DFT results

compound & space group & case & functional & remark & result \\
\hline
H3PO4-mediated Si–N bond hydrolysis in Si(NH2)3–N(CH3)SiH3 (SiCN cluster model) in water & - & extra explicit waters: 3, etchant: 1 M, mechanism: associative & ωB97M-V/C-PCM//B3LYP-D4 & this method missed its lab check; no saddle was found, so a constrained structure stands in for it & Gibbs energy of the first transition state relative to the separated reactants (Si-O forms, 25 °C) 18.5 kJ/mol; Gibbs energy of the ninth transition state relative to the separated reactants (Si-N breaks, 25 °C) -3.6 kJ/mol \\
3C-SiC & F-43m & Y on Si's site & HSE & not checked against measurements & transition level above valence band (+1/0) 0.38 eV; transition level below conduction band (+1/0) 1.85 eV; transition level above valence band (0/-1) 0.93 eV; transition level below conduction band (0/-1) 1.30 eV \\